First-principles data

## orthorhombic CuV<sub>8</sub>O<sub>20</sub> in Amm2
r2SCAN results
remark: the magnetic order is undecided
magnetic moment: 0.0 μ_B/atom

## orthorhombic ZrFeAl<sub>4</sub> in Cmme
r2SCAN results
magnetic moment: 0.0 μ_B/atom

## tetragonal Nb<sub>2</sub>O<sub>3</sub> in P4/m
r2SCAN results
elastic shear modulus: 95 GPa
modulus of elasticity in tension: 250 GPa

## CrIrGa in P-62m
r2SCAN results
V/N: 14 Å³ per atom

## tetragonal Li<sub>5</sub>GaS<sub>4</sub> in P-42m
r²SCANh results
magnetic moment: 0.0 μ_B/atom

## rhombohedral YIrW<sub>3</sub>O<sub>12</sub> in R-3
r2SCAN results
incompressibility: 45 GPa

## VCo4Be20Al5 in I-4
r2SCAN results
elastic shear modulus: 152.4 GPa
modulus of elasticity in tension: 343 GPa

## rhombohedral LiCoNi<sub>4</sub>Ga<sub>2</sub>(01-18) surface in R-3m
PBEsol results
surface energy: 1.7 J/m^2

## orthorhombic GaTiSbO<sub>6</sub> in Pbcn
r²SCAN+rVV10 results
E<sub>f</sub>: -2.4 eV atom⁻¹

## monoclinic NdRuSi<sub>2</sub> in P2<sub>1</sub>/m
r2SCAN results
elastic shear modulus: 67 GPa
modulus of elasticity in tension: 172 GPa

## hexagonal Mg<sub>19</sub>SbC<sub>2</sub>ON<sub>7</sub>S<sub>2</sub> in P6<sub>3</sub>/mmc
r2SCAN results
calculated density: 2.84 g/cc
signed distance to the hull of all other phases (positive above): 73 meV per atom
cohesive energy per atom: 3.77 eV atom⁻¹

## AlTiN in I41md
r2SCAN results
computed band gap: 0.0 eV

## rhombohedral B<sub>9</sub>C<sub>3</sub>F<sub>15</sub> in R-3
HSE06 results
computed direct gap E<sub>g</sub>^dir: 6.92 eV

## tetragonal FeMo<sub>2</sub>O<sub>4</sub> in I4<sub>1</sub>/amd
HSE06 results
average altermagnetic spin splitting (HSE06): 0.059 eV

## monoclinic NaMnMoO<sub>5</sub> in Cm
r²SCAN+U results
calculated density: 3.83 g/cc
signed distance to the hull of all other phases (positive above): 94 meV per atom

## monoclinic TeS<sub>4</sub>O<sub>14</sub> in P2<sub>1</sub>/c
G0W0 with spin-orbit coupling results
computed band gap: 6.5 eV

## triclinic SrGdCoMnO<sub>6</sub> in P1
r²SCAN+U results
V/N: 11 Å³ per atom

## NbFe2Rh3 in P4/mmm
r2SCAN results
computed band gap: 0.0 eV

## NaAgCuAuS2 in C2/m
r2SCAN results
V/N: 20 Å³ per atom

## orthorhombic K<sub>2</sub>ZnSi in Cmcm
r2SCAN results
magnetic moment: 0.0 μ_B/atom

## monoclinic Nb<sub>5</sub>Mn<sub>4</sub>Pd in C2/m
PBEsol results
site magnetic moment (max.): 1.70 μB
μ_0M_s: 0.00 T
magnitude of the spin polarisation of the Fermi-level density of states: 0.00 %
energetic preference for ferromagnetism over the lowest-lying alternative ordering: -14 meV per magnetic atom

## rhombohedral Ba<sub>3</sub>IrO<sub>6</sub> in R-3
r2SCAN results
energetic preference for ferromagnetism over the lowest-lying alternative ordering: -36 meV per magnetic atom

## rhombohedral CoO(OH) in R3m
r²SCAN+rVV10 results
E<sub>f</sub>: -1.3 eV atom⁻¹

## AlCMn₂Y in Cmcm
PBEsol results
site magnetic moment (max.): 0.89 μB
μ_0M_s: 0.00 T
magnitude of the spin polarisation of the Fermi-level density of states: 0.00 %
energetic preference for ferromagnetism over the lowest-lying alternative ordering: -21 meV per magnetic atom

## BaTi2As2 in I4/mmm
r2SCAN results
remark: the magnetic order is undecided
magnetic moment: 0.0 μ_B/atom

## CrRu4Ga2Al in I41/amd
r2SCAN results
V/N: 13 Å³ per atom

## tetragonal Zn<sub>2</sub>Os<sub>2</sub>O<sub>7</sub> in I4<sub>1</sub>22
r2SCAN results
calculated density: 8.31 g/cc
signed distance to the hull of all other phases (positive above): 116 meV per atom
cohesive energy per atom: 4.74 eV atom⁻¹

## tetragonal ordered MgTe<sub>0.5</sub>Se<sub>0.5</sub> in I-42d
r²SCAN+rVV10 results
V/N: 29 Å³ per atom

## orthorhombic MgMo<sub>2</sub>O<sub>5</sub> in Cmcm
DFT (HSE06) results
HSE06 starting-point band gap for G0W0: 1.89 eV

## triclinic Na<sub>3</sub>Si<sub>3</sub>N<sub>5</sub> in P-1
G₀W₀@r²SCAN results
minimum direct band gap E<sub>g</sub> (G0W0 on r2SCAN): 5.50 eV
energy difference between the lowest direct and fundamental quasiparticle gaps (G₀W₀, r²SCAN starting point): 0.33 eV

## monoclinic Hg<sub>3</sub>BeS<sub>4</sub> in P2/c
r²SCAN+rVV10 results
V/N: 22 Å³ per atom

## orthorhombic ZnAl<sub>2</sub>SiO<sub>6</sub> in Cmcm
r2SCAN results
E<sub>f</sub>: -2.9 eV atom⁻¹